{"formula": "strontium magnesium platinum silicide SrMg2PtSi", "sg": "I4mm", "case": "(100) face, 11.0-Å-thick slab", "xc": "r²SCAN+D3(BJ)", "surface formation energy [J/m2]": 1.32}
{"formula": "Mo3Se7TeV", "sg": "P3m1", "case": "point defect As_{Se} (site 4 of 7), site fraction 1/21", "xc": "DFT (LDA)", "density of states within about 0.4 eV of the Fermi energy [states/eV per atom]": 0.261, "spin polarization ratio near the Fermi energy [%]": -1.75, "total magnetic moment per cell [Bohr magnetons]": 2.404, "maximum atom-resolved spin moment [Bohr magnetons]": 0.964}
{"formula": "intermetallic Sr2In3Bi2", "sg": "C2/m", "case": "(100) face, 16.8-Å-thick slab", "xc": "MS1", "E_vac − E_F [eV]": 3.45}
{"formula": "Nb2CrMn", "sg": "Fm-3m", "case": "(110) surface, 4.3 Å film", "xc": "PET-OMat-S (machine-learned potential)", "surface formation energy [J/m2]": 2.24}